First-principles data

1. Br1 Cu1 Se1 Zn1 in Pmmn: r2SCAN+D4 holes' least distance to the next band, among the states near their edge 0.63 eV, hole mass in the lightest direction 0.33 mₑ, holes' distance to the next band at their edge 0.73 eV, mean electron mass within the layers 0.17 mₑ
2. bismuth tribromide in R3̄: r2SCAN+D4 holes' least distance to the next band, among the states near their edge 0.05 eV, hole mass in the lightest direction 3.98 mₑ, hole mass in the heaviest direction 4.46 mₑ, holes' distance to the next band at their edge 0.38 eV, mean hole mass within the layers 3.98 mₑ
3. Br4 Ge2 Te3 in P3̄m1: r2SCAN+D4 holes' least distance to the next band, among the states near their edge 0.37 eV, hole mass in the lightest direction 0.44 mₑ, holes' distance to the next band at their edge 0.74 eV, mean electron mass within the layers 0.27 mₑ
4. As1 O2 S4 Sb3 in P1: r2SCAN+D4 holes' least distance to the next band, among the states near their edge 0.42 eV, hole mass in the lightest direction 0.50 mₑ, hole mass in the heaviest direction 9.19 mₑ, holes' distance to the next band at their edge 0.57 eV, mean hole mass within the layers 2.11 mₑ, distance from the electrons' edge to the other spin's 0.00 eV